First-principles data

Formula  Symmetry  Theory  Calculated band gap [eV]
Cu2AlSe3  Cc  hybrid DFT (HSE06)  0.00
orthorhombic Ta$_5$Nb$_2$Fe  Pbam  DFT (r2SCAN)  0.00
hexagonal Zr$_6$RhGa$_2$  P$\bar{6}$2m  DFT (r2SCAN)  0.00
monoclinic W$_2$Co$_3$Ir$_3$  Pm  DFT (r2SCAN)  0.00